near-interfacial C_i defect in the SiO2-on-4H-SiC(11-20) structure, d = 6.3 Å into 4H-SiC (interface 2), q = +2: 1 C + 2 Si bonded, q = -2: 1 C + 3 Si bonded
functional: HSE
remark: one site in one model; this method missed its lab check
E_t − E_v (+2/+1), 4H-SiC: 0.90 eV
+2/+1 charge-transition level with respect to the 4H-SiC CBM, positive below it: 2.23 eV
trap energy E_T − E_V for the +2/+1 transition, with respect to the a-SiO2 valence band: 3.04 eV
trap level (+2/+1) below E_C of a-SiO2: 4.44 eV
E_t − E_v (+1/0), 4H-SiC: 1.60 eV
+1/0 charge-transition level with respect to the 4H-SiC CBM, positive below it: 1.53 eV

Si vacancy near the interface of Al2O3 on the (0001) face of 4H-SiC, site bound to 4 C in 4H-SiC, 4.0 Å from interface 2, where its (000-1) carbon face meets Al2O3
functional: HSE
remark: one site in one model; the defect moves or rebonds away from this site; includes a wider rearrangement of the stack; involves a charge that breaks a bond of the interface's own; not converged with the cell's size; this method missed its lab check
E_t − E_v (+2/-2), 4H-SiC: 1.18 eV
+2/-2 charge-transition level with respect to the 4H-SiC CBM, positive below it: 1.95 eV
trap energy E_T − E_V for the +2/-2 transition, with respect to the a-Al2O3 valence band: 3.71 eV
trap level (+2/-2) below E_C of a-Al2O3: 1.73 eV
E_t − E_v (-2/-3), 4H-SiC: 2.41 eV
-2/-3 charge-transition level with respect to the 4H-SiC CBM, positive below it: 0.72 eV